Computed values

USbS(1 0 0) slab [P4/nmm], 10.0 Å film / SevenNet-l3i5 (machine-learned potential) / surface energy per unit area 0.64 J m⁻²
MgZn3SSe3 [Cm], Cu substituting for Mg, 1 in 4 / DFT-PBEsol (remark: doubtful) / net spin magnetic moment per cell 0.473 Bohr magnetons / maximum atom-resolved spin moment 0.147 Bohr magnetons
Zn$_7$S$_6$Se [R3m], neutral S vacancy (site 2 of 6), 42-atom cell / HISS / computed largest E$_g$ near the Fermi energy 2.803 eV / computed electronic gap between occupied and empty levels 2.803 eV
Mg$_3$Sc$_4$Rh [P4/mmm], neutral Sc vacancy (13-fold site), 32-atom cell, from the pure elements / r²SCAN+D3(BJ)-ATM / E$_{form}$ 2.10 eV
MnP-type rhodium monoarsenide(1 0 0) slab, 11.2 Å film / DFT-PBEsol / WF 4.94 eV
Au$_3$Ag$_3$Al$_2$ [P$\bar{6}$2m], neutral O interstitial, 24-atom cell, from the pure elements / DFT (r2SCAN) / E$_{form}$ -1.83 eV
Cd$_3$S$_2$Te [P3m1], neutral antisite Cd on the Te sublattice, 24-atom cell / r²SCAN+rVV10 / maximum atom-resolved spin moment 0.000 Bohr magnetons
Y3ScPd8Cu4 [Immm] / DFT (r2SCAN) / D$_{calc}$ 8.904 g/cc / average nearest-neighbor distance 2.779 Å / unit cell dimension a 5.887 Å / b lattice parameter 7.624 Å / unit-cell parameter c 11.78 Å / mean bond length at the Sc site for 12-fold coordination 2.813 Å